Calculated properties

- ordered V$_2$Mo$_{0.75}$W$_{0.25}$Ni (I4/mmm): HSE06 (remark: doubtful: the cell and its end members may not have kept one structure) alloy formation enthalpy from the P4/mmm parent compounds V$_2$MoNi and V$_2$WNi 1.234 meV/atom